Relaxed structures from a DFT study of RuOF4 adsorbed on Ru(0001) precovered with 7.9 NH per nm²

They can include metastable forms and reference structures, such as a clean host or a free molecule. Learned potentials proposed many of the starting structures, and made any amorphous part.

A slab (F4H8N8ORu65), relaxed in rev-vdW-DF2 with the first 32 atoms held:
86
Lattice="10.8425 0 0 -5.4212 9.3898 0 0 0 22.5" pbc="T T F"
Ru 0 1.565 6
Ru 2.711 1.565 6
Ru 5.421 1.565 6
Ru 8.132 1.565 6
Ru -1.355 3.912 6
Ru 1.355 3.912 6
Ru 4.066 3.912 6
Ru 6.777 3.912 6
Ru -2.711 6.26 6
Ru 0 6.26 6
Ru 2.711 6.26 6
Ru 5.421 6.26 6
Ru -4.066 8.607 6
Ru -1.355 8.607 6
Ru 1.355 8.607 6
Ru 4.066 8.607 6
Ru 1.355 0.783 8.138
Ru 4.066 0.783 8.138
Ru 6.777 0.783 8.138
Ru 9.487 0.783 8.138
Ru 0 3.13 8.138
Ru 2.711 3.13 8.138
Ru 5.421 3.13 8.138
Ru 8.132 3.13 8.138
Ru -1.355 5.477 8.138
Ru 1.355 5.477 8.138
Ru 4.066 5.477 8.138
Ru 6.777 5.477 8.138
Ru -2.711 7.825 8.138
Ru 0 7.825 8.138
Ru 2.711 7.825 8.138
Ru 5.421 7.825 8.138
Ru -0.019 1.575 10.237
Ru 5.453 1.564 10.243
Ru -1.357 3.89 10.239
Ru 1.335 3.908 10.233
Ru 4.088 3.89 10.233
Ru 2.71 1.557 10.251
Ru 8.106 1.557 10.268
Ru 6.77 3.911 10.314
Ru -2.725 6.26 10.254
Ru -0.012 6.26 10.259
Ru 2.703 6.292 10.267
Ru 5.422 6.277 10.271
Ru -4.078 8.598 10.254
Ru -1.353 8.611 10.261
Ru 1.377 8.635 10.271
Ru 4.061 8.606 10.328
Ru 2.677 3.175 12.294
Ru 1.386 5.43 12.314
Ru 4.03 5.427 12.309
Ru 1.401 0.727 12.399
Ru 9.524 0.774 12.436
Ru 8.133 3.164 12.437
Ru 6.789 5.469 12.387
Ru -1.385 5.552 12.403
Ru -0.037 7.748 12.434
Ru 5.419 7.855 12.439
Ru 3.994 0.814 12.454
Ru 6.748 0.806 12.538
Ru 5.393 3.219 12.472
Ru 2.784 7.739 12.487
Ru -2.623 7.882 12.484
Ru 0.042 3.152 12.598
N 1.35 8.496 13.601
N 2.682 0.048 13.75
N 0.074 1.442 13.685
N 5.316 1.646 13.672
N 8.168 1.579 13.67
N -1.425 4.033 13.678
N 1.519 4.002 13.704
N -1.349 7.001 13.759
O 4.479 4.411 14.002
Ru 5.187 6.189 14.414
F 7.031 5.418 14.529
F 3.341 7.087 14.513
F 5.784 8.144 14.588
H 1.469 8.393 14.619
H 0.107 1.324 14.705
H 8.206 1.597 14.697
H 5.285 1.728 14.697
H 1.625 4.026 14.726
H -1.493 4.1 14.701
H 2.59 0.003 14.772
H -1.407 6.962 14.784
F 5.059 6.06 16.326

A slab (F4H8N8ORu65), relaxed in rev-vdW-DF2 with the first 32 atoms held:
86
Lattice="10.8425 0 0 -5.4212 9.3898 0 0 0 22.5" pbc="T T F"
Ru 0 1.565 6
Ru 2.711 1.565 6
Ru 5.421 1.565 6
Ru 8.132 1.565 6
Ru -1.355 3.912 6
Ru 1.355 3.912 6
Ru 4.066 3.912 6
Ru 6.777 3.912 6
Ru -2.711 6.26 6
Ru 0 6.26 6
Ru 2.711 6.26 6
Ru 5.421 6.26 6
Ru -4.066 8.607 6
Ru -1.355 8.607 6
Ru 1.355 8.607 6
Ru 4.066 8.607 6
Ru 1.355 0.783 8.138
Ru 4.066 0.783 8.138
Ru 6.777 0.783 8.138
Ru 9.487 0.783 8.138
Ru 0 3.13 8.138
Ru 2.711 3.13 8.138
Ru 5.421 3.13 8.138
Ru 8.132 3.13 8.138
Ru -1.355 5.477 8.138
Ru 1.355 5.477 8.138
Ru 4.066 5.477 8.138
Ru 6.777 5.477 8.138
Ru -2.711 7.825 8.138
Ru 0 7.825 8.138
Ru 2.711 7.825 8.138
Ru 5.421 7.825 8.138
Ru -0.025 1.571 10.237
Ru 5.446 1.574 10.23
Ru 1.339 3.908 10.24
Ru 4.083 3.895 10.231
Ru -0.016 6.259 10.233
Ru -1.348 8.609 10.246
Ru 2.717 1.559 10.255
Ru 8.113 1.555 10.264
Ru -1.35 3.92 10.258
Ru 6.76 3.913 10.308
Ru -2.718 6.244 10.263
Ru 2.688 6.287 10.299
Ru 5.414 6.27 10.267
Ru -4.075 8.599 10.261
Ru 1.366 8.634 10.281
Ru 4.066 8.612 10.327
Ru 2.676 3.171 12.287
Ru 4.031 5.426 12.318
Ru -2.673 7.898 12.329
Ru 1.415 0.718 12.425
Ru 4.003 0.768 12.443
Ru 9.534 0.769 12.436
Ru 8.13 3.167 12.43
Ru 1.377 5.44 12.438
Ru -1.386 5.514 12.425
Ru 6.821 5.479 12.383
Ru -0.014 7.801 12.402
Ru 5.429 7.857 12.444
Ru 6.74 0.829 12.52
Ru 5.376 3.22 12.47
Ru 2.81 7.761 12.496
Ru 0.037 3.116 12.624
N -0.013 6.284 13.647
N 1.37 8.56 13.588
N 0.077 1.411 13.706
N 5.301 1.644 13.669
N 8.164 1.581 13.653
N 1.542 3.918 13.728
N -1.457 4.001 13.7
N -2.699 9.32 13.744
O 4.479 4.423 14.01
Ru 5.183 6.199 14.422
F 7.016 5.417 14.521
F 3.339 7.116 14.521
F 5.778 8.149 14.59
H 1.476 8.459 14.608
H 0.1 1.287 14.726
H 8.19 1.6 14.68
H 5.28 1.71 14.695
H -1.547 4.062 14.721
H 0.008 6.262 14.673
H 1.636 3.953 14.751
H -2.782 9.29 14.766
F 5.035 6.058 16.332

A slab (H8N8Ru64), relaxed in rev-vdW-DF2 with the first 32 atoms held:
80
Lattice="10.8425 0 0 -5.4212 9.3898 0 0 0 22.5" pbc="T T F"
Ru 0 1.565 6
Ru 2.711 1.565 6
Ru 5.421 1.565 6
Ru 8.132 1.565 6
Ru -1.355 3.912 6
Ru 1.355 3.912 6
Ru 4.066 3.912 6
Ru 6.777 3.912 6
Ru -2.711 6.26 6
Ru 0 6.26 6
Ru 2.711 6.26 6
Ru 5.421 6.26 6
Ru -4.066 8.607 6
Ru -1.355 8.607 6
Ru 1.355 8.607 6
Ru 4.066 8.607 6
Ru 1.355 0.783 8.138
Ru 4.066 0.783 8.138
Ru 6.777 0.783 8.138
Ru 9.487 0.783 8.138
Ru 0 3.13 8.138
Ru 2.711 3.13 8.138
Ru 5.421 3.13 8.138
Ru 8.132 3.13 8.138
Ru -1.355 5.477 8.138
Ru 1.355 5.477 8.138
Ru 4.066 5.477 8.138
Ru 6.777 5.477 8.138
Ru -2.711 7.825 8.138
Ru 0 7.825 8.138
Ru 2.711 7.825 8.138
Ru 5.421 7.825 8.138
Ru -0.018 1.581 10.25
Ru 5.442 1.571 10.242
Ru 4.081 3.904 10.248
Ru -2.718 6.259 10.247
Ru -4.067 8.601 10.248
Ru 1.368 8.625 10.246
Ru 2.709 1.555 10.271
Ru 8.114 1.556 10.268
Ru -1.352 3.884 10.251
Ru 1.339 3.906 10.255
Ru 6.783 3.91 10.275
Ru -0.012 6.261 10.273
Ru 2.708 6.272 10.252
Ru 5.433 6.266 10.258
Ru -1.354 8.604 10.27
Ru 4.065 8.618 10.281
Ru 2.733 3.18 12.346
Ru 1.405 5.468 12.341
Ru 4.106 5.501 12.305
Ru 6.698 5.474 12.322
Ru 5.378 7.758 12.324
Ru 1.402 0.718 12.431
Ru 5.399 3.183 12.373
Ru -1.392 5.553 12.43
Ru 2.756 7.772 12.382
Ru 3.992 0.804 12.459
Ru 6.747 0.768 12.549
Ru 9.515 0.751 12.453
Ru 8.114 3.17 12.452
Ru -0.012 7.746 12.462
Ru -2.679 7.843 12.545
Ru 0.044 3.15 12.578
N 0.065 1.45 13.689
N 8.155 1.576 13.668
N 5.309 1.677 13.674
N -1.42 4.024 13.684
N 1.526 4.011 13.699
N 1.404 8.454 13.67
N 2.687 0.043 13.78
N -1.329 7.002 13.78
H 0.091 1.413 14.716
H 8.192 1.595 14.696
H 5.287 1.692 14.7
H 1.563 4.03 14.725
H -1.441 4.062 14.711
H 1.415 8.426 14.697
H 2.663 0.068 14.806
H -1.325 6.971 14.806
